DFT results

With PBE0, we obtain for Ge1 Sc2 Te4 (Cccm, No. 66) (remark: doubtful: it includes the strain energy of another functional's geometry) an energy relative to the I-4m2 order of 7.220 meV/atom.

Calculations on Ge11 Si1 (Cm, No. 8) (-0.5% biaxial strain in the (010) plane) with Tersoff (force field) yield an energy relative to the unstrained cell of 0.604 meV/atom and a mean in-plane stress, positive in tension of -0.894 GPa.

Calculations on Cu1 Rh1 (Cmmm, No. 65) with PET-MAD-S 1.6 (machine-learned potential) yield a volume of 13.0 Å³ per atom.

With PBE, we obtain for PbCdSSe (R3m) (remark: doubtful: it includes the strain energy of another functional's geometry) a formation energy of -0.50 eV per atom.

With PET-OMat-S (machine-learned potential), we obtain for Al1 C1 Nb1 Si1 (P3̄m1, No. 164) (remark: without LO-TO splitting) a highest zone-center phonon of 647 cm⁻¹.

Calculations on an atomically thin sheet of In1 Sb1 Se1 Te2 with LDA (remark: doubtful) yield an ionization energy of 5.61 eV.

Calculations on Hf1 S4 Sn1 (Cmmm, No. 65) with PBEsol yield a lattice constant a of 8.457 Å, a lattice constant b of 8.591 Å, a lattice constant c of 3.724 Å, a density of 5.223 g/cm³, a mean distance to the nearest neighbour of 2.501 Å and a shortest distance from S to its first shell of neighbours of 2.496 Å.

Calculations on Ti4CoAl7 (Imm2) (-1.5% biaxial strain in the (001) plane) with AM05 yield a volume of 14.7 Å³ per atom.